Calculated properties

compound; symmetry; system; theory; remark; result
CoPd2PtTe6; R-3, rhombohedral; at 2 gigapascals; HSE06; doubtful; N(E) within ~0.2 eV of E_F 0.335 states/eV per atom
Ga8LaSr; C2/m, monoclinic; -; PBEsol; -; N(E) within ~0.2 eV of E_F 0.299 states/eV per atom
Co2Ru3; I4/mmm, tetragonal; [001] axis strained by +2.4%, remaining dimensions unchanged; HSE06; doubtful: the cells may be in different spin or electronic states, so their differences needn't come from the stated change; "N(E) within ~0.2 eV of E_F 0.519 states/eV per atom; spin polarisation of the electronic states near the Fermi level 5.72 %; largest atomic spin magnetic moment 2.142 μ_B"
Mg3La4Sn; R-3m; on the lattice of Mg3Y4Sn; WC; -; N(E) within ~0.2 eV of E_F 0.823 states/eV per atom